DFT results

SevenNet-l3i5 (machine-learned potential) run on Co6HfZr2Si6 (space group C2/m, #12), +3% biaxial strain in the (100) plane, other dimensions held finished: energy difference ΔE with respect to the unstrained lattice = 28.24 meV atom⁻¹, average in-plane stress (tensile positive) = 10.41 GPa